According to r2SCAN+rVV10, BaZrSe3 [Pm-3m] has a D_calc of 5.38 g/cm3 and a cohesive energy E_c of 5.13 eV per atom.